Computed values

monoclinic Cs2RbAg2GaS4 (P21/c), temperature: 300 by Boltzmann equation in r2SCAN+rVV10 → mean κ_lat at room temperature obtained by solving the phonon Boltzmann equation with r2SCAN force constants 0.29 W/mK, lowest principal lattice thermal conductivity at room temperature from the phonon Boltzmann equation with r2SCAN force constants 0.24 W/mK, κL,max/κL,min at room temperature (r2SCAN, BTE) 1.31, average frequency-normalised phonon broadening at room temperature from r2SCAN including dispersion interactions 6.3 %, off-diagonal share of the phonon thermal conductivity at room temperature (r2SCAN including dispersion interactions) 55 %
rhombohedral SnGe4Te5 (R3m) by HSE06+D3 → calculated direct gap Eg^dir 0.83 eV, density 6.14 g cm⁻³, energy relative to competing phases 11 meV per atom